Calculated properties

α-cristobalite SiO2(101) surface with 4.9 single silanol groups per nm², In atom (in C2H6In; bonded to 2 C, and to 2 O of the surface) of the adsorbed product of the step O-H* + InMe3 → O-InMe2* + CH4, adsorbed at an areal density of 0.61/nm²
functional: PBEsol ΔSCF on r2SCAN+rVV10 geometries
remark: not checked against measurements; the product may have lower forms
binding-energy shift ΔEB of the In 3d5/2 peak from In with 3 C neighbours in trimethylindium vapour: -0.10 eV

6-atom ruthenium nucleus on the surface of monolayer WS2, best structure from the search, no reaction with the substrate
functional: r2SCAN+rVV10
remark: this method missed its lab check; its magnetic state differs between methods
Eb = [n E_adatom/slab − E_cluster/slab − (n − 1) E_slab]/n: 1.48 eV
single-atom removal energy, referenced to an isolated adatom on the surface: 2.28 eV
formation energy per atom relative to the bulk metal: 2.67 eV
E_bind per atom, free-atom reference (positive = stable): 4.00 eV
energy to split into supported clusters of 3 and 3 atoms: 4.01 eV

AlN(0001) with 3/4 ML NH2 and 1/4 ML NH3 on the top-layer Al atoms, reaction Hacac → C5H7O2* + H* (Hacac = acetylacetone (enol)), 1.00 nm² surface unit cell
functional: rev-vdW-DF2//r2SCAN+rVV10
remark: r2SCAN+rVV10 missed its lab check on barriers; from a constrained structure, not a true saddle; the polar slab has an unscreened field
activation energy from the adsorbed state: 0.61 eV
ΔE‡ relative to the separated reactants: 0.08 eV

Rh(111) surface, no adsorbates or surface termination groups, reaction Cl* + H* → HCl (ligand's removal by adsorbed hydrogen; following HCl → Cl* + H*), surface cell area 0.99 nm²
functional: r2SCAN+rVV10
remark: r2SCAN+rVV10's magnetism here may be an artefact
zero-point correction to the activation barrier: -0.02 eV
ZPE correction to the reaction energy, with separated products as the final state: -0.01 eV

amorphous InGaZnO4 of low density (4.75 g/cm³), O atom (of a hydroxyl; neighbours Zn at 2.12 Å (which has 3 O), In at 2.18 Å (5 O), In at 2.32 Å (5 O); H at 0.967 Å; 0.97 Å from the defect) at interstitial H (charge -1; as a hydroxyl; nearest metals In at 2.5 Å, Zn at 2.6 Å, In at 2.8 Å, Zn at 2.8 Å and Zn at 2.8 Å)
functional: r2SCAN meta-GGA
remark: not checked against measurements; a learned potential made the glass; metals trap two of the electrons, and in HSE06 such forms are almost never as stable as charge +1; includes a lasting rearrangement of the glass; without the cell's charged background, about 0.2 eV higher per unit of positive charge; with the core hole its sign may differ
O 1s BE shift (initial state only) vs. mean O BE of the defect-free film: 0.96 eV
initial-state oxygen 1s core-electron binding energy minus that of the same atom without the defect: 1.30 eV

the third transition state in the aqueous cleavage of the In-O bond of In(OH)2(H2O)-OZn(OH)(H2O)2 (a cluster model of an oxide of In, Ga, Zn or Sn, such as IGZO or ITO) by oxalic acid, 3 further explicit waters, etchant at 1 mol/L, a path on which the metal first binds the new group; at this point: In-O breaks
functional: ωB97M-V/SMD//B3LYP-D4
Wiberg bond index (WBI) for the In-O bond to the departing group: 0.07
IAO charge on the central In atom: 1.57 e
IAO charge on the leaving O: -1.07 e

the reaction RuCl(CO)3* + AlH3Cl* → RuHCl(CO)3* + AlH2Cl* on Al-terminated RuAl(100)
functional: RPBE//rev-vdW-DF2
remark: this method puts whole depositions too far uphill
reaction energy for separately adsorbed reactants and products: 0.27 eV

initially bare Ru(0001), after adsorbing 4.0 Cl per nm², 0.76 nm² cell
functional: r2SCAN+rVV10
remark: this method missed its lab check on level shifts
E_vac − EF: 4.98 eV
work function change relative to the unmodified surface: -0.10 eV

bare, unpassivated (100) MgO, S atom (in SH; bonded to H, and to Mg of the surface; accepting an H bond from O) of reacted H2S (split into SH (on Mg) and H (on O)), adsorbed at an areal density of 0.71/nm²
functional: r2SCAN on r2SCAN+rVV10 geometries
remark: other products may be lower
atoms-in-molecules (AIM) charge on S in the ground state: -0.64 e
Bader charge on S in the core-hole state, including the charge of the hole: -0.33 e
extra electrons in the adsorbate's Bader volumes with the core hole relative to the ground state (overestimate of charge transfer): 0.21

HF2⁻-induced Si-Si cleavage of Si(OSiH3)3-SiH3 in water (a cluster model of the Si side of the Si/native oxide interface), microsolvated by 3 extra waters, 1 mol/L etchant, associative route
functional: r2SCAN-D4/SMD//B3LYP-D4
remark: this method missed its lab check
Gibbs free energy of association of the separated reactants into the reactant complex at 25 °C: 32.3 kJ/mol
relative Gibbs energy of TS1 (Si-F formation, 25 °C, separated reactants taken as zero): 44.0 kJ/mol
Gibbs free energy of the first intermediate (adduct) relative to the separated reactants at 25 °C: 33.1 kJ/mol
G_rel of the second TS (Si–Si bond rupture, 25 °C, zero at the isolated reactants): 76.6 kJ/mol
second-intermediate free energy referenced to the free reactants (bond broken, entering group bonded to the centre, 25 °C): 48.9 kJ/mol
relative free energy of TS3 (2 H transfers, 25 °C, isolated reactants = 0): 47.2 kJ/mol

gas-phase dissociative electron attachment e⁻ + SiHMe(OEt)2 → SiHMe(OEt)⁻ + OEt
functional: CCSD(T)//ωB97X-D3(BJ)
remark: not checked against measurements; a structure keeps a stray imaginary mode
Eth (thermochemical, 0 K): 4.09 eV

a-Si3N4 with an areal density of 4.3 per nm² for NH2 and 4.3 per nm² for NH, reaction MoOF4 → MoOF3* + F* at a full inhibitor layer of acetic acid (bound by AcOH + NH2* → C2H3O2* + NH3; 4.3 per nm²), less one molecule per cell,, 1.16 nm² surface unit cell, gas-phase pressure of 10 Pa
functional: transition-state theory on r2SCAN+rVV10
remark: not checked against measurements; from a constrained structure, not a true saddle; its edge-sharing tetrahedra may be unusually reactive; one patch of a glass that a learned potential made; other bonds change too; the product can fall back, so it assumes a further step that takes 1 s; the slab has a lower form; the true top may be higher; with estimated vibrations
log10(r_net / s⁻¹) per site at 250 °C, competing reactions neglected: 1.5
log10(r_net / s⁻¹) per site at 400 °C, competing reactions neglected: -1.4
log10(r_net / s⁻¹) per site at 550 °C, competing reactions neglected: -3.5

a-In–Ga–Zn–O with cation ratio In:Ga:Zn = 3:1:2, O atom (bonded to 1 In, 1 Ga and 1 Zn at 1.82 to 2.13 Å), quenched structure 7, no defects
functional: LAK on r2SCAN geometries
remark: such values missed their lab check; a learned potential made the glass
C_Q(¹⁷O): 5.12 MHz

O_Si in δ-Ni2Si(100) (Ni termination, depth 0.6 Å), axes chosen so that b < a < c
functional: rev-vdW-DF2
remark: this method missed its lab check on pure metals; the clean slab may be magnetic
substitutional formation energy E_f (μ_O from gaseous H2O minus H2, μ_Si from bulk solid Si): 2.11 eV

free pair of neutral aluminum and platinum atoms, in the lowest electronic state located
functional: scalar-relativistic r2SCAN
E_HOMO at R = 0.25 Å: -3.14 eV
E_HOMO at R = 0.3 Å: -3.72 eV
E_HOMO at R = 0.35 Å: -4.15 eV
E_HOMO at R = 0.4 Å: -4.48 eV
E_HOMO at R = 0.45 Å: -4.79 eV
E_HOMO at R = 0.5 Å: -5.58 eV

Si(110) with all other surface sites terminated by H, reaction Si2Cl6(g) → Si2Cl5* + Cl* (dissociative adsorption) at two bonded surface atoms (bare Si and bare Si), 1.25 nm² surface cell
functional: transition-state theory on HSE06-D3(BJ)//r2SCAN+rVV10
remark: r2SCAN+rVV10 missed its lab check on barriers
log10 surface reaction rate constant (s⁻¹, from the adsorbed state, 800 °C): 10.6
log10 surface reaction rate constant (s⁻¹, from the adsorbed state, 1000 °C): 10.8

gaseous TiBr⁺, triplet, cation of: titanium monobromide
functional: ωB97X-D3(BJ)
Ti partial atomic charge (Hirshfeld): 1.07 e
Br partial atomic charge (Hirshfeld): -0.07 e
Hirshfeld spin density on Ti: 1.96
Hirshfeld spin density on Br: 0.04

O_i in a-In-Ga-Zn-O (In:Ga:Zn = 3:1:1), site with a peroxide configuration at q = 0, one O bonded to two In (2.19, 2.25 Å), the other to Zn (2.05 Å) and In (2.23 Å), EF at the CBM, referenced to ½O2
functional: DD-PBE0
remark: a learned potential made the glass; not checked against measurements, and a related check on crystals missed; one site in one model; includes a lasting rearrangement of the glass
formation energy in charge state -2: -1.05 eV

monoclinic HfO2 (space group P2_1/c, No. 14), Ru interstitial, total magnetic moment 1 μB for q = +3 and 2 μB for q = +2
functional: DD-r2SCAN
remark: a lower electronic state was found; the spin is unsure; such values missed their lab check
vertical emission energy for radiative capture of an electron by the defect in charge state +3: 2.19 eV
vertical defect-to-conduction-band transition energy, initial charge +2: 5.78 eV

cyclic adsorbate cyclo[C(CHCH3)CHCH(O)CHCHCH] on a Mo(111) slab
functional: rev-vdW-DF2
nearest surface Mo distance from adsorbate C: 2.30 Å
nearest surface Mo distance from adsorbate O: 2.12 Å
d_max(C-C) within the adsorbate: 1.52 Å
carbon–oxygen bond length in the adsorbate: 1.47 Å

anatase cell of 16 TiO2 units in which aluminum replaces 1 of the titanium atoms and fluorine replaces 1 of the oxygen atoms, lowest arrangement found, stress-free, space group Pm, the ideal anatase cell's axes a ≤ b, single domain at 0 K and fixed strain
functional: DFT-LDA
remark: the same calculation in r2SCAN+rVV10 missed its lab check
differential permittivity along b averaged over fields from −1 to +1 MV/cm: 46.4
induced polarization ΔP along b at E = 1 MV/cm: 4.02 μC cm⁻²
dielectric energy density at an applied field of 1 MV/cm in the b direction: 2.00 J/cm³

B32 ZnLi
functional: PBEsol + Boltzmann transport
remark: the same calculation in r2SCAN missed its lab check
phonon-limited electrical resistivity at 295 K: 7.07 μΩ-cm
phonon-limited electrical resistivity at 373 K: 9.21 μΩ-cm
phonon-limited electrical resistivity at 673 K: 17.2 μΩ-cm

NaTaO3 in its perovskite form, (001) film at +3% biaxial strain, space group Cc, pseudocubic axes a ≤ b
functional: DFT-LDA
remark: not checked against measurements
mean Ta polar displacement along the a axis: 0.092 Å
site-averaged Ta polar displacement δb: 0.092 Å
average polar shift of Ta in the c direction: 0.002 Å

ZnTe (space group F-43m, No. 216), Mo interstitial
functional: r2SCAN+rVV10 with HSE06 band edges
remark: a lower state may be missing; spin-orbit coupling matters here, and is left out; less sure for a partly filled d or f shell
ε(+1/+2) − Ev: 0.71 eV
Ec − ε(+1/+2): 1.61 eV
ε(0/+1) − Ev: 1.31 eV
Ec − ε(0/+1): 1.02 eV